Computed values

Calculations on Sn2GeSi (R3m) with PBEsol yield a lattice constant a of 4.249 Å, a lattice constant c of 21.34 Å, a density of 5.049 g/cm³ and a mean distance to the nearest neighbour of 2.579 Å.